First-principles data

| Crystal | Space group | Functional | Result |
|---|---|---|---|
| rubidium cerium plutonium telluride Rb$_3$Ce$_2$PuTe$_6$ | C2/m | r2SCAN+rVV10 | net magnetization 0.074 T |
| Ni$_4$Cu$_5$ intermetallic | I4/mmm | DFT-r2SCAN | net magnetization 0.20 T; electron spin polarisation at ε$_F$ -60 % |